Computed values

Q: What does DFT (r2SCAN) give for a (10-13) slab of hexagonal Ti2Cr3Si (titanium chromium silicide) (P6_3/mmc) (no spin)?
A: The surface energy is 2.8 J m⁻².